Computed values

double perovskite Ba<sub>2</sub>MgO<sub>6</sub>Te, (110) surface, outermost layer 2 O, subsurface Ba<sub>2</sub>MgTeO<sub>2</sub>, from the bulk band edges; r2SCAN meta-GGA; electron affinity 3.5 eV
GeS<sub>8</sub>V<sub>4</sub> (I-4m2, tetragonal), (110) surface, outermost layer 2 S, subsurface 2 S and 2 V, from the bulk band edges; HSE06 hybrid DFT; electron affinity 4.9 eV
WSb2O6 (P-1), (100) surface, ending in Sb over O and O, from the bulk band edges; HSE06 hybrid DFT; electron affinity 3.9 eV
Ba<sub>2</sub>CrO<sub>5</sub> (C2/m, monoclinic), (001) surface, outermost layer O, subsurface CrO, from the bulk band edges; HSE06 hybrid DFT; electron affinity 3.8 eV
AgO<sub>24</sub>P<sub>6</sub>Ti<sub>4</sub> (P-1, triclinic), (001) surface, outermost layer Ti (out of TiO<sub>2</sub>), subsurface 2 O (out of TiO<sub>2</sub>) and O, from the bulk band edges; HSE06 hybrid DFT; electron affinity 8.2 eV
AgGaGeO4 (I-4), (112) surface, ending in half a plane of O over 2 O and AgGaGe, from the bulk band edges; HSE06 hybrid DFT; electron affinity 5.4 eV
AsCa<sub>2</sub>OSbSr<sub>2</sub> (I4mm, tetragonal), (110) surface, outermost layer a half-occupied layer of Ca, subsurface Sr<sub>2</sub>SbAsO, from the bulk band edges; HSE06 hybrid DFT; electron affinity 1.2 eV
Bi2Ga4O9 (Pbam), (001) surface, ending in half a plane of Bi2O2 over 2 O, from the bulk band edges; r2SCAN meta-GGA; electron affinity 2.0 eV
Al<sub>2</sub>Cu<sub>2</sub>SeTe<sub>3</sub> (C2, monoclinic), (110) surface, outermost layer Cu, subsurface Te, from the bulk band edges; r2SCAN+rVV10; electron affinity 3.5 eV
GaNO<sub>2</sub>Zn<sub>2</sub> (Cmc2<sub>1</sub>, orthorhombic), (110) surface, outermost layer ZnO, subsurface ZnO, from the bulk band edges; r2SCAN meta-GGA; electron affinity 4.4 eV
O<sub>3</sub>SnTi (P2<sub>1</sub>/m, monoclinic), (100) surface, outermost layer Sn, subsurface O, from the bulk band edges; HSE06 hybrid DFT; electron affinity 2.5 eV
Ba<sub>2</sub>CaSe<sub>4</sub>Sr (P2/m, monoclinic), (20-1) surface, outermost layer a half-occupied layer of Ba, subsurface Se, from the bulk band edges; HSE06 hybrid DFT; electron affinity 1.4 eV
CuNbO<sub>3</sub> (C2/m, monoclinic), (110) surface, outermost layer O, subsurface O and Cu, from the bulk band edges; r2SCAN meta-GGA; electron affinity 4.6 eV
wurtz-kesterite Ag<sub>2</sub>S<sub>4</sub>SiZn, (011) surface, outermost layer a half-occupied layer of Ag, subsurface S, from the bulk band edges; HSE06 hybrid DFT; electron affinity 3.7 eV
C<sub>5</sub>H<sub>16</sub>Cl<sub>2</sub>MgO<sub>9</sub>P<sub>2</sub> (P-1, triclinic), (1-10) surface, outermost layer H (out of H<sub>2</sub>O<sub>3</sub>), subsurface 2 H (out of H<sub>3</sub>Cl), H (out of HO), C (out of CHP<sub>2</sub>O), H (out of H<sub>2</sub>O), C (out of CH), 2 H (out of H<sub>2</sub>O<sub>2</sub>), C (out of CH), H (out of 3 H), CO, 2 H (out of 3 H), H (out of CH), 2 O (out of H<sub>2</sub>O<sub>2</sub>), H (out of CH), HO (out of H<sub>2</sub>O), HP<sub>2</sub>O (out of CHP<sub>2</sub>O), HOCl (out of H<sub>4</sub>OCl), HO<sub>3</sub> (out of H<sub>2</sub>O<sub>3</sub>) and CCl, from the bulk band edges; HSE06 hybrid DFT; electron affinity 0.8 eV
AlInO<sub>3</sub> (P6<sub>3</sub>/mmc, hexagonal), (10-12) surface, outermost layer a half-occupied layer of O, subsurface AlO, from the bulk band edges; HSE06 hybrid DFT; electron affinity 4.9 eV
half-Heusler NiSnTi, (100) surface, outermost layer Ni, subsurface TiSn, from the bulk band edges; r2SCAN meta-GGA; electron affinity 3.9 eV
AgIn2SbTe2 (I-4m2), (112) surface, ending in InTe over AgSb, from the bulk band edges; HSE06 hybrid DFT; electron affinity 4.6 eV
Ag<sub>3</sub>CuIn<sub>4</sub>Te<sub>8</sub> (P-4, tetragonal), (110) surface, outermost layer Te, subsurface Ag<sub>2</sub>In<sub>2</sub>Te<sub>2</sub>, from the bulk band edges; r2SCAN+rVV10; electron affinity 4.6 eV
Ga27As26N (P1), (10-1) surface, ending in Ga9As8N over Ga, from the bulk band edges; r2SCAN meta-GGA; electron affinity 4.4 eV
AsCaCu (P6<sub>3</sub>/mmc, hexagonal), (0001) surface, outermost layer a half-occupied layer of Ca, subsurface CuAs, from the bulk band edges; HSE06 hybrid DFT (remark: The ionisation energy lies outside the usual range, so it may be wrong); electron affinity 0.9 eV
As<sub>4</sub>Ba<sub>3</sub> (Fdd2, orthorhombic), (101) surface, outermost layer 2 As, subsurface 3 Ba, from the bulk band edges; HSE06 hybrid DFT; electron affinity 2.9 eV
AsPSiZn (Cc, monoclinic), (010) surface, outermost layer SiP, subsurface ZnAs, from the bulk band edges; HSE06 hybrid DFT; electron affinity 3.8 eV
Cu<sub>7</sub>LaO<sub>12</sub> (Im-3, cubic), (110) surface, outermost layer 2 O, subsurface Cu<sub>4</sub>O<sub>2</sub>, from the bulk band edges; r2SCAN meta-GGA; electron affinity 6.6 eV